Relaxed structures from a DFT study of the reaction GaCl3(g) + H* → GaCl2* + HCl(g) (exchange with a surface group; the molecule's Cl atom bonds to the surface group's H atom, and the rest of the molecule stays on the surface) at a surface N adatom on H-covered AlN(0001)-2×2 with N adatoms

They can include metastable forms and reference structures, such as a clean host or a free molecule. Learned potentials proposed many of the starting structures, and made any amorphous part.

A slab (Al48B3Cl2F9GaH14N51), relaxed in r2SCAN+rVV10 with the first 45 atoms held:
128
Lattice="10.7519 0 0 -5.3759 9.3114 0 0 0 27.5" pbc="T T F"
F 3.006 1.156 6
F 8.248 2.026 6
F -0.502 3.026 6
F -2.37 4.259 6
F 2.872 5.129 6
F 4.874 6.13 6
F 3.006 7.363 6
F -2.504 8.233 6
F -0.502 9.234 6
B 3.584 0 6.457
B -1.792 3.104 6.457
B 3.584 6.208 6.457
H 8.96 0 6.987
H 0.896 1.552 6.987
H 6.272 1.552 6.987
H 3.584 3.104 6.987
H 0.896 4.656 6.987
H 6.272 4.656 6.987
H -1.792 6.208 6.987
H -4.48 7.76 6.987
H 0.896 7.76 6.987
N 3.584 0 7.997
N 8.96 0 7.997
N 0.896 1.552 7.997
N 6.272 1.552 7.997
N -1.792 3.104 7.997
N 3.584 3.104 7.997
N 0.896 4.656 7.997
N 6.272 4.656 7.997
N -1.792 6.208 7.997
N 3.584 6.208 7.997
N -4.48 7.76 7.997
N 0.896 7.76 7.997
Al 1.792 0 8.585
Al 7.168 0 8.585
Al -0.896 1.552 8.585
Al 4.48 1.552 8.585
Al 1.792 3.104 8.585
Al 7.168 3.104 8.585
Al -0.896 4.656 8.585
Al 4.48 4.656 8.585
Al -3.584 6.208 8.585
Al 1.792 6.208 8.585
Al -0.896 7.76 8.585
Al 4.48 7.76 8.585
N 7.171 0.009 10.465
N 9.853 1.545 10.474
N 4.485 1.559 10.467
N 1.797 3.107 10.465
N 7.163 3.094 10.477
N 4.478 4.645 10.47
N -0.895 4.662 10.462
N -3.58 6.212 10.466
N 1.787 6.202 10.478
N -0.902 7.755 10.473
N 4.485 7.77 10.461
N -3.586 9.307 10.474
Al 3.591 0.014 11.089
Al 0.895 1.55 11.069
Al 6.257 1.551 11.114
Al -1.786 3.113 11.086
Al 3.594 3.091 11.106
Al 0.879 4.649 11.095
Al 6.271 4.652 11.068
Al -1.784 6.198 11.103
Al 3.6 6.217 11.074
Al 0.892 7.767 11.061
Al 6.26 7.762 11.1
Al 3.589 9.302 11.106
N 0.896 1.555 12.922
N 6.272 4.655 12.921
N 0.89 7.775 12.913
N 3.6 0.028 12.99
N 6.245 1.546 13.01
N -1.78 3.126 12.981
N 3.597 3.081 12.997
N 0.867 4.644 12.979
N -1.779 6.191 12.992
N 3.613 6.227 12.963
N 6.254 7.761 12.981
N 3.586 9.294 12.995
Al 1.787 0.013 13.543
Al 7.164 3.115 13.548
Al 1.794 6.218 13.47
Al 7.158 6.197 13.547
Al -0.888 7.766 13.547
Al -0.885 1.554 13.552
Al 1.789 3.088 13.556
Al 4.495 4.654 13.55
Al 1.785 9.3 13.574
Al 4.476 1.557 13.736
Al -0.902 4.655 13.708
Al 4.487 7.767 13.705
N 1.784 6.242 15.288
N 1.779 0.031 15.382
N -0.862 1.55 15.395
N 1.78 3.071 15.406
N 7.154 3.128 15.387
N 4.516 4.65 15.405
N 7.147 6.173 15.387
N -0.861 7.766 15.407
N 1.761 9.26 15.446
N 4.49 7.767 15.739
N -0.897 4.665 15.804
N 4.472 1.567 15.873
Al 0.901 7.702 15.93
Al 0.895 1.544 16.031
Al 6.28 4.648 16.031
Al 1.075 4.673 16.076
Al 3.502 6.08 16.07
Al -4.301 7.76 16.136
Al 8.881 0.151 16.187
Al 6.457 1.566 16.183
Al 8.868 2.941 16.157
Al 3.466 3.31 16.207
Al -1.898 6.366 16.159
Al -1.898 9.163 16.172
N 8.067 1.564 17.344
N 2.597 4.805 17.323
N -2.69 7.759 17.334
H 0.987 7.228 17.629
H 0.903 1.506 17.652
H 6.302 4.625 17.652
H -2.726 7.745 18.347
H 8.096 1.552 18.357
Ga 2.054 6.013 18.619
Cl 3.606 7.563 18.964
Cl 0.735 5.604 20.246

A slab (Al48B3Cl3F9GaH15N51), relaxed in r2SCAN+rVV10 with the first 45 atoms held:
130
Lattice="10.7519 0 0 -5.3759 9.3114 0 0 0 27.5" pbc="T T F"
F 3.006 1.156 6
F 8.248 2.026 6
F -0.502 3.026 6
F -2.37 4.259 6
F 2.872 5.129 6
F 4.874 6.13 6
F 3.006 7.363 6
F -2.504 8.233 6
F -0.502 9.234 6
B 3.584 0 6.457
B -1.792 3.104 6.457
B 3.584 6.208 6.457
H 8.96 0 6.987
H 0.896 1.552 6.987
H 6.272 1.552 6.987
H 3.584 3.104 6.987
H 0.896 4.656 6.987
H 6.272 4.656 6.987
H -1.792 6.208 6.987
H -4.48 7.76 6.987
H 0.896 7.76 6.987
N 3.584 0 7.997
N 8.96 0 7.997
N 0.896 1.552 7.997
N 6.272 1.552 7.997
N -1.792 3.104 7.997
N 3.584 3.104 7.997
N 0.896 4.656 7.997
N 6.272 4.656 7.997
N -1.792 6.208 7.997
N 3.584 6.208 7.997
N -4.48 7.76 7.997
N 0.896 7.76 7.997
Al 1.792 0 8.585
Al 7.168 0 8.585
Al -0.896 1.552 8.585
Al 4.48 1.552 8.585
Al 1.792 3.104 8.585
Al 7.168 3.104 8.585
Al -0.896 4.656 8.585
Al 4.48 4.656 8.585
Al -3.584 6.208 8.585
Al 1.792 6.208 8.585
Al -0.896 7.76 8.585
Al 4.48 7.76 8.585
N 7.177 0.003 10.459
N -0.894 1.549 10.469
N 4.48 1.565 10.468
N 1.8 3.116 10.482
N 7.165 3.105 10.469
N 4.468 4.648 10.489
N -0.886 4.657 10.463
N -3.586 6.211 10.463
N 1.789 6.2 10.475
N -0.899 7.746 10.465
N 4.485 7.758 10.463
N -3.595 9.307 10.468
Al 3.584 0.003 11.059
Al 0.897 1.555 11.072
Al 6.268 1.555 11.079
Al -1.785 3.114 11.087
Al 3.59 3.095 11.131
Al 0.882 4.666 11.121
Al 6.267 4.656 11.072
Al -1.79 6.186 11.089
Al 3.582 6.223 11.102
Al 0.897 7.756 11.06
Al 6.258 7.76 11.106
Al 3.604 9.3 11.09
N 3.591 0.001 12.938
N 6.269 1.545 12.949
N 0.905 1.568 12.929
N 6.257 4.658 12.928
N 0.894 7.767 12.908
N -1.786 3.12 12.98
N 0.87 4.677 13.023
N -1.795 6.163 12.962
N 3.579 6.242 13.013
N 6.256 7.762 12.991
N 3.623 9.291 12.962
N 3.598 3.079 13.07
Al 1.798 0.017 13.55
Al -0.882 1.552 13.549
Al 7.155 3.11 13.549
Al -0.902 7.734 13.498
Al 1.819 9.303 13.505
Al 4.523 1.476 13.638
Al 1.749 3.11 13.572
Al 4.496 4.698 13.566
Al 7.163 6.195 13.555
Al 1.767 6.255 13.604
Al -0.918 4.651 13.728
Al 4.494 7.776 13.729
N -0.908 7.707 15.317
N 1.844 9.295 15.323
N 1.809 0.058 15.39
N -0.84 1.554 15.388
N 7.114 3.122 15.388
N 7.14 6.16 15.392
N 1.785 3.129 15.46
N 4.463 4.677 15.455
N 1.719 6.337 15.477
N 4.525 1.478 15.668
Al 3.599 3.081 15.708
N -0.916 4.633 15.769
N 4.512 7.768 15.771
Al 0.802 7.921 15.987
Al 0.902 1.552 16.054
Al 8.854 2.937 16.136
Al 6.268 4.651 16.054
Al -4.278 7.77 16.137
Al 8.891 0.152 16.172
Al 6.48 1.493 16.163
Al 1.023 4.724 16.192
Al 3.464 6.133 16.192
Al -1.886 6.344 16.17
Al -1.838 9.102 16.166
N 8.078 1.573 17.314
N -2.708 7.759 17.314
H 0.287 8.795 17.34
N 2.488 5.009 17.553
H 0.892 1.558 17.674
H 6.261 4.656 17.674
H 2.949 4.213 18.001
H 8.079 1.54 18.325
H -2.68 7.739 18.326
Cl -0.286 6.127 18.682
Cl 2.89 7.974 18.684
Ga 1.91 6.005 19.065
Cl 2.343 5.255 21.006
